α-cristobalite SiO₂(101) slab bearing 4.9 single silanols (≡Si-OH) per square nanometer of surface, band of the Si-O stretch of OH bonded to Si (mixed with the bend of OH bonded to Si; motion of the slab's own bonds; 5 modes per cell) at the reacting site before the step O-H* + SiH3(NiPr2) → O-SiH3* + HNiPr2, 1.6 nm² per periodic cell / r²SCAN+rVV10 / mean bond distance of the stretching bonds 1.630 Å / bond-projected interatomic force constant in Cartesian coordinates 26.4 eV/Å² / assigned motion's contribution to the vibrational band 51 %